DFT results

At the r2SCAN level, Ca$_{2}$Ni$_{4}$SbAs$_{3}$ [P$\bar{4}$m2] shows a density of states at the Fermi energy including spin-orbit interaction of 0.57 per eV per atom. At the r2SCAN level, Ta6Cr5Fe [Immm] shows a density of states at the Fermi energy including spin-orbit interaction of 0.61 per eV per atom and a SOC-corrected cohesive energy of 5.55 eV atom⁻¹. At the r2SCAN+rVV10 level, ScSnTe$_{3}$ [P2$_{1}$/m] shows a density of states at the Fermi energy including spin-orbit interaction of 0.61 per eV per atom. According to r2SCAN, Hf$_{2}$AgC [Cmcm] has a density of states at the Fermi energy including spin-orbit interaction of 0.48 per eV per atom.